Relaxed structures from a DFT study of interstitial Li at the threading edge (a-type) dislocation in SiC (P63mc)

They can include metastable forms and reference structures, such as a clean host or a free molecule. Learned potentials proposed many of the starting structures, and made any amorphous part.

The defect in the perfect supercell (C240LiSi240, net moment 0.9 μB), relaxed in r2SCAN:
481
Lattice="15.3883 -15.992 0 15.3883 15.992 0 0 0 10.0766" pbc="T T T"
Si 15.395 -15.978 0.002
Si 16.929 -13.32 -0.001
Si 18.463 -5.33 -0.001
Si 21.538 -5.332 -0.001
Si 24.611 -5.335 0.002
Si 16.925 -2.665 -0.001
Si 19.999 -2.664 0
Si 23.067 -2.663 0.003
Si 26.109 -2.635 0.039
Si 3.081 0.003 0
Si 6.156 0.001 -0.001
Si 12.31 -0.001 -0.001
Si 15.388 0 -0.001
Si 18.464 0 -0.001
Si 21.539 0.003 0.001
Si 24.613 0.014 0.003
Si 27.698 0.014 0.002
Si 4.617 2.667 -0.001
Si 7.693 2.664 -0.001
Si 10.771 2.663 -0.001
Si 13.85 2.663 -0.001
Si 16.928 2.664 -0.001
Si 20.004 2.667 -0.001
Si 23.08 2.672 -0.001
Si 6.153 5.33 -0.001
Si 9.23 5.326 -0.001
Si 12.31 5.326 0
Si 15.39 5.326 -0.001
Si 7.689 7.993 -0.001
Si 10.765 7.983 0.002
Si 13.856 7.983 0.002
Si 12.309 10.604 0.038
Si 15.396 10.657 0.001
Si 16.941 13.329 0.002
Si 13.899 13.357 0.039
C 13.851 -13.323 1.886
C 16.928 -13.324 1.888
C 12.311 -10.659 1.887
C 15.389 -10.659 1.887
C 18.466 -10.661 1.888
C 7.695 -7.995 1.887
C 10.772 -7.994 1.887
C 13.85 -7.994 1.887
C 16.928 -7.995 1.887
C 20.005 -7.996 1.887
C 6.156 -5.33 1.887
C 9.233 -5.33 1.887
C 12.311 -5.33 1.887
C 15.388 -5.33 1.888
C 18.465 -5.33 1.888
C 21.542 -5.331 1.887
C 24.621 -5.331 1.889
C 4.618 -2.665 1.887
C 7.695 -2.665 1.887
C 10.773 -2.665 1.887
C 13.85 -2.665 1.888
C 16.927 -2.665 1.888
C 20.004 -2.665 1.888
C 23.081 -2.665 1.89
C 26.157 -2.663 1.903
C 0.001 0.003 1.89
C 3.078 0.001 1.888
C 6.155 0 1.888
C 9.233 0 1.887
C 12.311 0 1.888
C 15.389 0 1.888
C 18.466 0 1.888
C 21.544 0.001 1.889
C 24.62 0.003 1.89
C 27.699 0.001 1.889
C 4.617 2.665 1.888
C 7.695 2.664 1.888
C 10.772 2.664 1.888
C 13.85 2.664 1.888
C 16.928 2.664 1.888
C 20.006 2.665 1.888
C 23.083 2.668 1.888
C 26.16 2.669 1.886
C 6.155 5.329 1.887
C 9.232 5.328 1.888
C 12.311 5.329 1.888
C 15.389 5.328 1.888
C 18.467 5.33 1.887
C 21.544 5.332 1.887
C 24.621 5.333 1.887
C 7.694 7.993 1.886
C 10.771 7.993 1.89
C 13.852 7.993 1.889
C 16.929 7.994 1.886
C 20.006 7.996 1.886
C 12.311 10.656 1.903
C 15.388 10.661 1.888
C 18.468 10.662 1.886
C 13.854 13.33 1.903
C 16.93 13.327 1.889
Si 15.391 -14.209 2.52
Si 13.85 -11.544 2.518
Si 16.928 -11.547 2.519
Si 9.234 -8.882 2.518
Si 12.311 -8.881 2.518
Si 15.388 -8.882 2.519
Si 18.465 -8.884 2.519
Si 21.541 -8.887 2.519
Si 7.696 -6.218 2.518
Si 10.773 -6.218 2.518
Si 13.849 -6.218 2.519
Si 16.926 -6.219 2.519
Si 20.001 -6.221 2.519
Si 23.075 -6.225 2.515
Si 6.158 -3.554 2.518
Si 9.234 -3.553 2.519
Si 12.311 -3.553 2.519
Si 15.388 -3.553 2.519
Si 18.464 -3.554 2.52
Si 21.539 -3.555 2.521
Si 24.612 -3.556 2.527
Si 1.543 -0.886 2.521
Si 4.619 -0.888 2.519
Si 7.695 -0.889 2.519
Si 10.772 -0.889 2.519
Si 13.85 -0.889 2.519
Si 16.927 -0.889 2.519
Si 20.003 -0.888 2.52
Si 23.079 -0.886 2.521
Si 26.157 -0.879 2.526
Si 29.242 -0.878 2.526
Si 3.079 1.779 2.519
Si 6.156 1.776 2.519
Si 9.233 1.776 2.519
Si 12.311 1.775 2.519
Si 15.389 1.776 2.519
Si 18.466 1.776 2.519
Si 21.543 1.779 2.52
Si 24.62 1.783 2.52
Si 27.7 1.787 2.515
Si 4.616 4.442 2.519
Si 7.693 4.439 2.519
Si 10.771 4.439 2.52
Si 13.85 4.439 2.519
Si 16.929 4.439 2.519
Si 20.006 4.442 2.519
Si 23.083 4.445 2.519
Si 26.16 4.447 2.518
Si 9.23 7.102 2.52
Si 12.311 7.102 2.521
Si 15.392 7.102 2.52
Si 18.47 7.105 2.518
Si 21.546 7.108 2.518
Si 10.765 9.764 2.526
Si 13.856 9.764 2.525
Si 16.935 9.768 2.514
Si 20.009 9.772 2.518
Si 12.311 12.438 2.523
Si 15.399 12.437 2.525
Si 18.472 12.438 2.519
C 15.389 -14.214 4.414
C 13.851 -11.547 4.413
C 16.927 -11.55 4.413
C 9.234 -8.883 4.412
C 12.311 -8.883 4.413
C 15.389 -8.883 4.413
C 18.465 -8.885 4.413
C 21.541 -8.888 4.412
C 7.696 -6.22 4.412
C 10.773 -6.219 4.413
C 13.85 -6.219 4.413
C 16.927 -6.22 4.413
C 20.003 -6.221 4.413
C 23.075 -6.226 4.407
C 6.156 -3.554 4.413
C 9.234 -3.554 4.413
C 12.311 -3.554 4.413
C 15.388 -3.554 4.413
C 18.466 -3.555 4.414
C 21.543 -3.556 4.415
C 24.619 -3.557 4.419
C 1.539 -0.89 4.415
C 4.617 -0.89 4.413
C 7.694 -0.89 4.413
C 10.772 -0.889 4.413
C 13.85 -0.889 4.413
C 16.928 -0.89 4.414
C 20.006 -0.89 4.414
C 23.084 -0.89 4.416
C 26.161 -0.888 4.419
C 29.238 -0.888 4.419
C 3.077 1.776 4.413
C 6.155 1.775 4.413
C 9.233 1.775 4.413
C 12.311 1.775 4.413
C 15.389 1.775 4.413
C 18.467 1.775 4.413
C 21.545 1.776 4.414
C 24.622 1.778 4.414
C 27.7 1.786 4.407
C 4.616 4.44 4.413
C 7.694 4.44 4.414
C 10.772 4.44 4.414
C 13.85 4.44 4.414
C 16.928 4.44 4.413
C 20.006 4.44 4.413
C 23.084 4.442 4.413
C 26.16 4.445 4.413
C 9.232 7.104 4.414
C 12.311 7.105 4.415
C 15.39 7.105 4.413
C 18.469 7.104 4.412
C 21.545 7.107 4.412
C 10.77 9.768 4.419
C 13.852 9.769 4.418
C 16.935 9.766 4.406
C 20.008 9.771 4.412
C 12.311 12.436 4.415
C 15.391 12.435 4.417
C 18.468 12.437 4.413
Si 13.852 -13.321 5.036
Si 16.929 -13.325 5.038
Si 12.311 -10.657 5.037
Si 15.39 -10.658 5.037
Si 18.466 -10.661 5.038
Si 7.695 -7.996 5.037
Si 10.772 -7.995 5.037
Si 13.85 -7.995 5.037
Si 16.927 -7.996 5.037
Si 20.003 -7.999 5.037
Si 6.158 -5.331 5.037
Si 9.234 -5.33 5.037
Si 12.311 -5.33 5.037
Si 15.388 -5.33 5.038
Si 18.464 -5.331 5.038
Si 21.538 -5.333 5.036
Si 24.608 -5.34 5.021
Si 4.62 -2.666 5.037
Si 7.696 -2.666 5.037
Si 10.773 -2.666 5.037
Si 13.849 -2.666 5.037
Si 16.926 -2.666 5.038
Si 20.002 -2.666 5.038
Si 23.078 -2.666 5.04
Si 26.16 -2.668 5.035
Si 0.005 0.004 5.039
Si 3.08 0.001 5.038
Si 6.157 0 5.038
Si 9.234 -0.001 5.038
Si 12.311 -0.001 5.038
Si 15.388 -0.001 5.038
Si 18.465 -0.001 5.038
Si 21.542 0.001 5.039
Si 24.619 0.004 5.04
Si 27.7 0.017 5.021
Si 4.617 2.664 5.038
Si 7.694 2.662 5.038
Si 10.772 2.662 5.038
Si 13.85 2.662 5.038
Si 16.928 2.662 5.038
Si 20.005 2.664 5.038
Si 23.081 2.666 5.038
Si 26.159 2.671 5.036
Si 6.154 5.327 5.038
Si 9.232 5.326 5.038
Si 12.311 5.326 5.038
Si 15.39 5.326 5.038
Si 18.468 5.328 5.037
Si 21.544 5.331 5.037
Si 24.621 5.334 5.037
Si 7.69 7.988 5.036
Si 10.77 7.987 5.039
Si 13.851 7.987 5.038
Si 16.932 7.988 5.035
Si 20.008 7.993 5.036
Si 12.311 10.659 5.035
Si 15.403 10.652 5.02
Si 18.473 10.66 5.035
Si 13.851 13.324 5.034
Si 16.933 13.326 5.038
C 13.853 -13.316 6.925
C 16.928 -13.325 6.926
C 12.312 -10.657 6.925
C 15.39 -10.657 6.925
C 18.466 -10.661 6.926
C 7.695 -7.995 6.925
C 10.772 -7.994 6.926
C 13.85 -7.994 6.926
C 16.927 -7.995 6.926
C 20.003 -7.998 6.926
C 24.582 -5.356 6.908
C 6.159 -5.331 6.925
C 9.235 -5.33 6.925
C 12.311 -5.33 6.926
C 15.388 -5.33 6.926
C 18.464 -5.331 6.926
C 21.536 -5.334 6.925
C 4.618 -2.666 6.926
C 7.695 -2.666 6.926
C 10.772 -2.665 6.926
C 13.85 -2.665 6.926
C 16.927 -2.666 6.926
C 20.005 -2.666 6.927
C 23.083 -2.667 6.929
C 26.167 -2.669 6.937
C 0.001 0.002 6.928
C 3.079 0 6.926
C 6.156 -0.001 6.926
C 9.234 -0.001 6.926
C 12.311 -0.001 6.926
C 15.389 -0.001 6.926
C 18.467 -0.001 6.926
C 21.544 0 6.927
C 24.623 0.001 6.928
C 27.701 0.047 6.907
C 4.616 2.664 6.926
C 7.694 2.664 6.926
C 10.772 2.663 6.926
C 13.85 2.664 6.926
C 16.928 2.664 6.926
C 20.006 2.664 6.926
C 23.083 2.667 6.926
C 26.159 2.676 6.925
C 6.154 5.327 6.926
C 9.233 5.327 6.926
C 12.311 5.328 6.927
C 15.39 5.328 6.926
C 18.469 5.327 6.925
C 21.545 5.331 6.925
C 24.621 5.335 6.925
C 7.688 7.988 6.925
C 10.771 7.993 6.928
C 13.851 7.993 6.928
C 16.933 7.988 6.924
C 20.007 7.995 6.925
C 15.429 10.637 6.907
C 12.312 10.665 6.936
C 18.476 10.658 6.924
C 13.843 13.324 6.937
C 16.928 13.326 6.928
Si 26.084 -4.49 7.499
Si 27.699 -1.684 7.504
Si 13.926 11.503 7.498
Si 12.311 -12.429 7.557
Si 15.393 -12.43 7.557
Si 18.468 -12.436 7.557
Si 10.772 -9.77 7.556
Si 13.851 -9.77 7.556
Si 16.928 -9.771 7.556
Si 20.004 -9.775 7.556
Si 9.234 -7.105 7.557
Si 12.311 -7.105 7.557
Si 15.388 -7.106 7.557
Si 18.465 -7.107 7.557
Si 21.539 -7.111 7.557
Si 4.624 -4.443 7.555
Si 7.697 -4.442 7.556
Si 10.773 -4.442 7.556
Si 13.849 -4.442 7.556
Si 16.925 -4.442 7.556
Si 19.998 -4.443 7.556
Si 23.061 -4.444 7.556
Si 3.083 -1.774 7.558
Si 6.158 -1.776 7.557
Si 9.234 -1.777 7.557
Si 12.311 -1.777 7.557
Si 15.388 -1.777 7.557
Si 18.464 -1.776 7.558
Si 21.539 -1.774 7.559
Si 24.615 -1.771 7.561
Si 1.544 0.892 7.556
Si 4.619 0.888 7.556
Si 7.695 0.887 7.556
Si 10.772 0.886 7.556
Si 13.85 0.886 7.556
Si 16.927 0.887 7.556
Si 20.003 0.888 7.557
Si 23.079 0.891 7.557
Si 26.149 0.908 7.555
Si 29.25 0.908 7.555
Si 6.155 3.552 7.557
Si 9.233 3.55 7.557
Si 12.311 3.55 7.558
Si 15.389 3.551 7.557
Si 18.467 3.552 7.557
Si 21.543 3.556 7.557
Si 24.618 3.562 7.557
Si 7.691 6.211 7.556
Si 10.771 6.211 7.556
Si 13.85 6.211 7.556
Si 16.931 6.211 7.555
Si 20.006 6.217 7.555
Si 23.082 6.221 7.556
Si 9.223 8.864 7.558
Si 12.311 8.875 7.56
Si 15.399 8.865 7.557
Si 18.471 8.882 7.556
Si 21.546 8.885 7.556
Si 16.95 11.549 7.555
Si 15.395 14.222 7.56
Li 12.31 12.44 8.666
C 4.617 -4.441 9.45
C 26.156 -4.442 9.446
C 27.698 -1.771 9.447
C 13.85 11.55 9.445
C 16.926 11.552 9.45
C 12.31 -12.435 9.451
C 15.389 -12.435 9.451
C 18.467 -12.436 9.452
C 10.771 -9.77 9.451
C 13.849 -9.77 9.451
C 16.927 -9.771 9.451
C 20.004 -9.772 9.451
C 9.233 -7.106 9.451
C 12.31 -7.106 9.451
C 15.388 -7.106 9.451
C 18.465 -7.106 9.451
C 21.542 -7.107 9.451
C 7.694 -4.441 9.451
C 10.771 -4.441 9.451
C 13.849 -4.441 9.451
C 16.926 -4.441 9.451
C 20.003 -4.441 9.451
C 23.081 -4.44 9.451
C 3.082 -1.774 9.452
C 6.157 -1.776 9.451
C 9.233 -1.776 9.451
C 12.31 -1.777 9.452
C 15.387 -1.776 9.452
C 18.464 -1.776 9.452
C 21.538 -1.775 9.453
C 24.604 -1.765 9.456
C 1.541 0.894 9.452
C 4.617 0.89 9.451
C 7.694 0.888 9.451
C 10.771 0.888 9.451
C 13.849 0.888 9.451
C 16.927 0.889 9.451
C 20.003 0.89 9.452
C 23.078 0.894 9.452
C 26.158 0.892 9.45
C 29.237 0.892 9.45
C 6.155 3.554 9.452
C 9.232 3.552 9.452
C 12.31 3.552 9.452
C 15.389 3.552 9.452
C 18.465 3.554 9.452
C 21.542 3.556 9.452
C 24.62 3.557 9.451
C 7.693 6.218 9.451
C 10.77 6.215 9.452
C 13.85 6.214 9.452
C 16.927 6.218 9.45
C 20.004 6.22 9.451
C 23.081 6.221 9.451
C 9.232 8.884 9.451
C 12.31 8.866 9.455
C 15.387 8.884 9.45
C 18.466 8.885 9.45
C 21.543 8.886 9.451
C 15.404 14.227 9.455
Si 13.85 -13.318 10.075
Si 12.31 -10.656 10.075
Si 15.388 -10.657 10.075
Si 18.465 -10.659 10.075
Si 7.695 -7.994 10.075
Si 10.772 -7.993 10.075
Si 13.849 -7.993 10.075
Si 16.926 -7.994 10.075
Si 20.002 -7.996 10.075
Si 6.157 -5.33 10.075
Si 9.233 -5.329 10.075
Si 12.31 -5.329 10.075
Si 15.387 -5.329 10.075
Si 4.622 -2.664 10.075
Si 7.696 -2.665 10.075
Si 10.772 -2.665 10.075
Si 13.849 -2.665 10.075
Si 9.233 0 10.075
Si 26.159 2.674 10.075
Si 18.467 5.33 10.075
Si 21.543 5.333 10.075
Si 24.621 5.335 10.075
Si 16.931 7.993 10.075
Si 20.007 7.996 10.075
Si 18.471 10.66 10.075

The defect in the perfect supercell (C240LiSi240, charge +3), relaxed in r2SCAN:
481
Lattice="15.3883 -15.992 0 15.3883 15.992 0 0 0 10.0766" pbc="T T T"
Si 13.833 -13.326 0.004
Si 16.874 -13.298 0.04
Si 12.305 -10.659 0.002
Si 15.378 -10.648 0.004
Si 18.463 -10.65 0.004
Si 10.768 -7.995 0.001
Si 13.844 -7.99 0.001
Si 16.923 -7.988 0.001
Si 20.003 -7.988 0.001
Si 23.082 -7.99 0.001
Si 6.154 -5.337 0.001
Si 9.23 -5.333 0
Si 12.307 -5.329 0.001
Si 15.384 -5.326 0.001
Si 18.463 -5.325 0.001
Si 21.541 -5.326 0.001
Si 24.619 -5.329 0.001
Si 4.62 -2.68 0.004
Si 7.694 -2.67 0
Si 10.769 -2.666 0
Si 13.846 -2.663 0.001
Si 16.924 -2.662 0.001
Si 20.002 -2.662 0.001
Si 23.08 -2.663 0
Si 26.156 -2.666 0
Si 3.074 -0.06 0.04
Si 6.16 -0.007 0.004
Si 9.233 -0.002 0
Si 12.308 0 0.001
Si 15.385 0.002 0.001
Si 18.463 0.002 0.001
Si 21.541 0.002 0.001
Si 24.618 0 0
Si 27.692 -0.002 0
Si 30.765 -0.007 0.003
Si 4.663 2.694 0.04
Si 7.704 2.666 0.004
Si 10.772 2.666 0.002
Si 13.847 2.666 0.001
Si 16.924 2.666 0.001
Si 20.002 2.666 0.001
Si 23.079 2.666 0.001
Si 26.154 2.666 0.001
Si 6.159 5.344 0.004
Si 9.232 5.333 0.002
Si 12.308 5.331 0.001
Si 15.385 5.33 0.001
Si 18.463 5.33 0.001
Si 21.541 5.33 0.001
Si 24.618 5.331 0.001
Si 10.769 7.997 0.001
Si 13.846 7.994 0.001
Si 16.924 7.993 0.001
Si 20.002 7.993 0.001
Si 23.08 7.994 0.001
Si 12.307 10.66 0
Si 15.383 10.655 0.001
Si 18.463 10.655 0.002
Si 13.843 13.322 0
Si 16.918 13.311 0.004
C 13.845 -13.329 1.891
C 16.92 -13.326 1.904
C 12.308 -10.662 1.889
C 15.385 -10.66 1.891
C 18.463 -10.662 1.89
C 10.77 -7.998 1.888
C 13.847 -7.995 1.888
C 16.923 -7.994 1.887
C 20.003 -7.994 1.887
C 23.079 -7.996 1.889
C 6.153 -5.336 1.889
C 9.231 -5.334 1.888
C 12.308 -5.332 1.888
C 15.385 -5.33 1.888
C 18.463 -5.329 1.887
C 21.541 -5.33 1.888
C 24.618 -5.332 1.888
C 4.614 -2.671 1.891
C 7.692 -2.67 1.887
C 10.769 -2.668 1.888
C 13.846 -2.666 1.888
C 16.924 -2.665 1.888
C 20.002 -2.665 1.887
C 23.08 -2.666 1.887
C 26.157 -2.668 1.887
C 3.074 -0.008 1.904
C 6.151 -0.003 1.89
C 9.231 -0.002 1.887
C 12.307 -0.002 1.888
C 15.385 -0.001 1.888
C 18.463 -0.001 1.888
C 21.541 -0.001 1.887
C 24.618 -0.002 1.887
C 27.695 -0.002 1.887
C 4.617 2.666 1.904
C 7.692 2.664 1.891
C 10.768 2.663 1.889
C 13.846 2.663 1.888
C 16.924 2.663 1.888
C 20.002 2.663 1.888
C 23.08 2.663 1.888
C 26.157 2.663 1.888
C 6.153 5.332 1.891
C 9.229 5.329 1.889
C 12.306 5.328 1.888
C 15.384 5.327 1.888
C 18.463 5.327 1.888
C 21.541 5.327 1.888
C 24.619 5.328 1.888
C 10.768 7.994 1.888
C 13.845 7.992 1.888
C 16.924 7.992 1.888
C 20.002 7.992 1.888
C 23.08 7.992 1.888
C 12.307 10.658 1.888
C 15.384 10.656 1.889
C 18.463 10.656 1.889
C 13.846 13.321 1.887
C 16.923 13.321 1.891
C 15.386 15.989 1.89
Si 15.376 -14.218 2.527
Si 13.844 -11.548 2.522
Si 16.921 -11.54 2.527
Si 9.231 -8.885 2.521
Si 12.307 -8.883 2.521
Si 15.384 -8.879 2.521
Si 18.463 -8.875 2.516
Si 21.542 -8.879 2.521
Si 7.692 -6.222 2.521
Si 10.769 -6.22 2.52
Si 13.846 -6.217 2.52
Si 16.924 -6.214 2.519
Si 20.002 -6.214 2.519
Si 23.079 -6.217 2.52
Si 6.155 -3.56 2.521
Si 9.232 -3.557 2.52
Si 12.308 -3.554 2.52
Si 15.385 -3.551 2.52
Si 18.463 -3.55 2.52
Si 21.541 -3.551 2.52
Si 24.618 -3.554 2.52
Si 1.529 -0.899 2.527
Si 4.619 -0.899 2.527
Si 7.697 -0.894 2.516
Si 10.77 -0.89 2.52
Si 13.846 -0.888 2.52
Si 16.924 -0.886 2.52
Si 20.002 -0.886 2.52
Si 23.079 -0.888 2.52
Si 26.155 -0.89 2.519
Si 29.228 -0.894 2.516
Si 3.074 1.775 2.524
Si 6.161 1.774 2.527
Si 9.233 1.775 2.522
Si 12.308 1.777 2.521
Si 15.384 1.778 2.521
Si 18.463 1.778 2.521
Si 21.541 1.778 2.52
Si 24.618 1.777 2.52
Si 27.693 1.775 2.521
Si 7.693 4.444 2.522
Si 10.769 4.442 2.521
Si 13.845 4.442 2.521
Si 16.924 4.442 2.521
Si 20.002 4.442 2.521
Si 23.08 4.442 2.521
Si 26.157 4.442 2.521
Si 4.616 4.452 2.527
Si 9.23 7.109 2.521
Si 12.307 7.107 2.521
Si 15.384 7.106 2.521
Si 18.463 7.106 2.521
Si 21.541 7.106 2.521
Si 10.768 9.772 2.52
Si 13.845 9.77 2.521
Si 16.923 9.769 2.521
Si 20.002 9.769 2.521
Si 12.305 12.435 2.519
Si 15.382 12.432 2.521
Si 18.463 12.431 2.522
C 15.384 -14.22 4.419
C 13.848 -11.552 4.415
C 16.925 -11.549 4.419
C 9.231 -8.887 4.414
C 12.309 -8.886 4.414
C 15.386 -8.884 4.415
C 18.463 -8.876 4.407
C 21.54 -8.884 4.415
C 7.692 -6.223 4.414
C 10.77 -6.222 4.413
C 13.847 -6.22 4.413
C 16.924 -6.216 4.412
C 20.002 -6.216 4.413
C 23.079 -6.22 4.413
C 6.153 -3.559 4.415
C 9.232 -3.559 4.413
C 12.308 -3.556 4.413
C 15.385 -3.553 4.413
C 18.463 -3.552 4.413
C 21.541 -3.553 4.413
C 24.617 -3.556 4.413
C 1.534 -0.894 4.419
C 4.615 -0.894 4.419
C 7.698 -0.897 4.407
C 10.771 -0.892 4.413
C 13.847 -0.89 4.413
C 16.924 -0.888 4.413
C 20.002 -0.888 4.413
C 23.079 -0.89 4.413
C 26.155 -0.892 4.412
C 29.228 -0.897 4.407
C 3.075 1.773 4.416
C 6.153 1.772 4.419
C 9.23 1.774 4.415
C 12.307 1.775 4.414
C 15.385 1.776 4.413
C 18.463 1.776 4.413
C 21.541 1.776 4.413
C 24.619 1.775 4.413
C 27.696 1.773 4.415
C 4.612 4.443 4.419
C 7.689 4.44 4.416
C 10.767 4.44 4.414
C 13.845 4.44 4.414
C 16.924 4.44 4.413
C 20.002 4.44 4.413
C 23.081 4.44 4.413
C 26.159 4.44 4.414
C 9.228 7.105 4.414
C 12.306 7.104 4.414
C 15.384 7.104 4.414
C 18.463 7.104 4.414
C 21.541 7.104 4.414
C 10.767 9.769 4.413
C 13.845 9.769 4.414
C 16.924 9.768 4.414
C 20.002 9.768 4.414
C 12.305 12.433 4.412
C 15.384 12.433 4.415
C 18.463 12.433 4.416
Si 13.842 -13.329 5.04
Si 16.923 -13.329 5.035
Si 12.307 -10.663 5.039
Si 15.382 -10.659 5.039
Si 18.463 -10.646 5.021
Si 10.77 -8 5.039
Si 13.846 -7.996 5.039
Si 16.922 -7.991 5.036
Si 20.003 -7.991 5.036
Si 6.154 -5.339 5.04
Si 9.232 -5.338 5.039
Si 12.309 -5.334 5.039
Si 15.385 -5.33 5.038
Si 18.463 -5.329 5.037
Si 21.541 -5.33 5.038
Si 24.617 -5.334 5.038
Si 4.615 -2.676 5.04
Si 7.695 -2.675 5.037
Si 10.771 -2.671 5.038
Si 13.847 -2.668 5.038
Si 16.924 -2.667 5.038
Si 20.002 -2.667 5.038
Si 23.079 -2.668 5.038
Si 26.155 -2.671 5.038
Si 3.074 -0.006 5.035
Si 6.166 -0.013 5.021
Si 9.236 -0.005 5.037
Si 12.309 -0.004 5.039
Si 15.385 -0.003 5.039
Si 18.463 -0.003 5.039
Si 21.54 -0.003 5.038
Si 24.616 -0.004 5.038
Si 27.69 -0.005 5.037
Si 30.759 -0.013 5.021
Si 4.614 2.663 5.035
Si 7.695 2.663 5.04
Si 10.77 2.662 5.039
Si 13.846 2.661 5.039
Si 16.924 2.661 5.039
Si 20.002 2.661 5.039
Si 23.08 2.661 5.039
Si 26.156 2.662 5.039
Si 6.155 5.332 5.04
Si 9.23 5.329 5.039
Si 12.306 5.326 5.04
Si 15.384 5.325 5.04
Si 18.463 5.325 5.04
Si 21.541 5.325 5.039
Si 24.619 5.326 5.039
Si 7.691 7.996 5.039
Si 10.767 7.992 5.039
Si 13.845 7.99 5.04
Si 16.923 7.989 5.04
Si 20.002 7.989 5.04
Si 23.081 7.99 5.04
Si 12.305 10.654 5.039
Si 15.384 10.653 5.04
Si 18.463 10.652 5.04
Si 13.842 13.316 5.037
Si 16.922 13.316 5.04
C 13.846 -13.329 6.928
C 16.93 -13.332 6.937
C 12.309 -10.662 6.927
C 15.386 -10.661 6.928
C 18.463 -10.616 6.909
C 10.77 -7.998 6.926
C 13.847 -7.995 6.926
C 16.922 -7.987 6.925
C 20.004 -7.987 6.925
C 23.079 -7.995 6.926
C 6.153 -5.335 6.927
C 9.232 -5.335 6.926
C 12.308 -5.332 6.926
C 15.384 -5.327 6.925
C 18.463 -5.327 6.925
C 21.541 -5.327 6.925
C 24.618 -5.332 6.926
C 4.614 -2.67 6.929
C 7.697 -2.675 6.925
C 10.77 -2.668 6.926
C 13.846 -2.665 6.926
C 16.924 -2.664 6.925
C 20.002 -2.664 6.925
C 23.079 -2.665 6.925
C 26.155 -2.668 6.925
C 3.074 0.004 6.937
C 6.191 -0.026 6.909
C 9.237 -0.004 6.925
C 12.309 -0.001 6.926
C 15.385 0 6.926
C 18.463 0 6.926
C 21.54 0 6.926
C 24.616 -0.001 6.925
C 27.688 -0.004 6.925
C 30.734 -0.026 6.909
C 4.607 2.66 6.937
C 7.691 2.663 6.929
C 10.768 2.664 6.927
C 13.846 2.664 6.926
C 16.924 2.664 6.926
C 20.002 2.664 6.926
C 23.08 2.664 6.926
C 26.157 2.664 6.926
C 6.151 5.331 6.929
C 9.229 5.329 6.927
C 12.306 5.329 6.927
C 15.384 5.328 6.927
C 18.463 5.328 6.926
C 21.541 5.328 6.926
C 24.619 5.329 6.926
C 10.768 7.994 6.926
C 13.845 7.993 6.927
C 16.924 7.992 6.927
C 20.002 7.992 6.927
C 23.08 7.993 6.926
C 12.306 10.656 6.926
C 15.384 10.657 6.927
C 18.463 10.657 6.928
C 13.84 13.317 6.925
C 16.923 13.322 6.929
Si 18.463 -12.35 7.504
Si 1.459 0.841 7.503
Si 4.69 0.841 7.504
Si 12.304 -12.439 7.559
Si 15.378 -12.435 7.561
Si 10.769 -9.776 7.559
Si 13.843 -9.771 7.559
Si 16.913 -9.754 7.558
Si 20.013 -9.754 7.559
Si 9.231 -7.113 7.559
Si 12.307 -7.109 7.559
Si 15.382 -7.103 7.558
Si 18.463 -7.102 7.558
Si 21.543 -7.103 7.558
Si 4.614 -4.453 7.56
Si 7.695 -4.453 7.559
Si 10.77 -4.447 7.559
Si 13.846 -4.443 7.558
Si 16.924 -4.441 7.558
Si 20.002 -4.441 7.558
Si 23.079 -4.443 7.558
Si 26.155 -4.447 7.558
Si 3.074 -1.79 7.562
Si 6.163 -1.801 7.559
Si 9.234 -1.784 7.559
Si 12.309 -1.78 7.558
Si 15.385 -1.779 7.558
Si 18.463 -1.779 7.558
Si 21.54 -1.779 7.558
Si 24.617 -1.78 7.558
Si 27.691 -1.784 7.558
Si 7.712 0.886 7.559
Si 10.774 0.885 7.559
Si 13.847 0.885 7.559
Si 16.924 0.885 7.559
Si 20.002 0.885 7.559
Si 23.078 0.885 7.558
Si 26.151 0.885 7.558
Si 29.213 0.886 7.559
Si 15.385 3.55 7.559
Si 18.463 3.549 7.559
Si 21.541 3.55 7.559
Si 6.159 3.557 7.562
Si 9.233 3.553 7.56
Si 12.308 3.551 7.559
Si 24.618 3.551 7.559
Si 7.694 6.221 7.559
Si 10.768 6.216 7.559
Si 13.845 6.214 7.559
Si 16.924 6.213 7.559
Si 20.002 6.213 7.559
Si 23.08 6.214 7.559
Si 9.23 8.883 7.559
Si 12.306 8.879 7.559
Si 15.384 8.877 7.559
Si 18.463 8.877 7.56
Si 21.541 8.877 7.559
Si 13.843 11.539 7.558
Si 16.923 11.539 7.56
Si 15.375 14.191 7.559
Li 3.074 1.776 8.668
C 18.463 -12.435 9.448
C 1.534 0.886 9.447
C 4.615 0.886 9.448
C 12.304 -12.438 9.453
C 15.37 -12.429 9.456
C 10.769 -9.774 9.452
C 13.844 -9.769 9.453
C 16.924 -9.772 9.451
C 20.002 -9.772 9.451
C 9.23 -7.11 9.452
C 12.307 -7.107 9.452
C 15.385 -7.106 9.451
C 18.463 -7.105 9.451
C 21.541 -7.106 9.451
C 4.615 -4.45 9.453
C 7.691 -4.446 9.452
C 10.768 -4.443 9.451
C 13.846 -4.441 9.451
C 16.924 -4.441 9.451
C 20.002 -4.441 9.451
C 23.08 -4.442 9.451
C 26.157 -4.443 9.451
C 3.074 -1.798 9.456
C 6.151 -1.78 9.452
C 9.23 -1.779 9.452
C 12.307 -1.778 9.451
C 15.385 -1.777 9.451
C 18.463 -1.777 9.451
C 21.541 -1.777 9.451
C 24.619 -1.778 9.451
C 27.696 -1.779 9.451
C 7.69 0.888 9.452
C 10.768 0.888 9.451
C 13.846 0.887 9.452
C 16.924 0.887 9.451
C 20.002 0.887 9.451
C 23.08 0.887 9.451
C 26.157 0.888 9.451
C 29.235 0.888 9.451
C 6.168 3.563 9.456
C 9.233 3.554 9.453
C 12.308 3.552 9.452
C 15.385 3.552 9.452
C 18.463 3.551 9.452
C 21.541 3.552 9.452
C 24.618 3.552 9.452
C 7.694 6.223 9.453
C 10.769 6.218 9.452
C 13.846 6.216 9.452
C 16.924 6.215 9.452
C 20.002 6.216 9.452
C 23.08 6.216 9.452
C 9.231 8.885 9.452
C 12.307 8.882 9.452
C 15.384 8.879 9.452
C 18.463 8.879 9.453
C 21.541 8.88 9.452
C 13.846 11.546 9.452
C 16.923 11.542 9.453
C 15.386 14.212 9.452
